First-principles data

Within SCAN, TiCoGe₂ (titanium cobalt germanide) in P4/mmm, no. 123 is found to have a magnetic moment of 0.17 μB/atom.
ordered Al₀.₇₅In₀.₂₅N in Pm-3m, no. 221 was studied in PET-MAD-S 1.6 (machine-learned potential), where its mean atomic volume equals 9.5 Å³/atom.
intermetallic FePt₃Ni₂ in P2/m, no. 10 was studied in WC, where its magnetic moment equals 0.86 μB/atom.
Within LAK, intermetallic PtAl₃ in R-3m, no. 166 is found to have a density of states within about 0.2 eV of the Fermi energy of 0.249 states/eV per atom and a mean Fermi speed of 7.886 10⁵ m/s.